First-principles data

compound	space group	system	theory	remark	result	expt.
zinc metasilicate	Pnma	neutral Va_Si defect, supercell size: 40 atoms	revM11	doubtful: the moment doesn't fit the electron count, so bands are partly filled on this k-mesh	theoretical widest band gap in the vicinity of the Fermi level 6.254 eV; theoretical energy gap between occupied and unoccupied states 0.000 eV; total spin magnetic moment of the cell 3.5 μB; maximum site-projected spin moment 0.479 μB	-
In2Ga3P5	I-4m2	(100)-oriented surface, film thickness 5.9 Å	HSE06	-	electron affinity (EA) 4.64 eV	-
MnSb4Se7	C2/m	S_Se defect (next to 1 Mn and 3 Sb), 1/21 substitution	PBEsol	not the ground state; doubtful: the cells may differ in a second way, such as a distortion that only some of them made, so their differences needn't come from the stated change	theoretical energy gap between occupied and unoccupied states 0.073 eV	-
Ba2MgZn3Si4	P-4m2	Pb substituting for Si (site 1 of 3), 5% Pb	HSE06	doubtful	N(E) within ~0.4 eV of E_F 0.155 states/eV per atom	-
Cu3AsTe4	I-42m	neutral As-on-Te antisite, 32-atom cell	PBEsol	-	N(E) within ~0.4 eV of E_F 0.433 states/eV per atom	-
TaSi2	P3212	Ti substituting for Si, 1 in 18	PBEsol	-	substitution energy 1.10 eV	-
MgSnP	P4/nmm	(100)-oriented surface, film thickness 13.1 Å	PBEsol	-	specific surface energy 0.52 J/m²	-
HfVO4	P21/c	(001)-oriented surface, film thickness 14.6 Å	PBEsol	-	specific surface energy 0.87 J/m²	-
SnAsTe3	R3m	two-dimensional crystal, 1L	PET-MAD-S 1.6 (machine-learned potential)	doubtful: it includes the strain energy of another functional's geometry	formation energy from the elements -0.09 eV per atom	-
wurtzite indium(III) phosphide	-	Ni_In defect, 1/18 substitution	PBEsol	doubtful	total spin magnetic moment of the cell 0.999 μB; maximum site-projected spin moment 0.409 μB	-
hexagonal PtSn	-	-	PBEsol	-	length of lattice vector a 4.122 Å; length of lattice vector c 5.442 Å	a = 4.11 Å (NiAs type)
TaNb2W4Mo	Pmmm	Zr_Nb defect, 1/8 substitution	PET-MAD-S 1.6 (machine-learned potential)	-	substitution energy 0.43 eV	-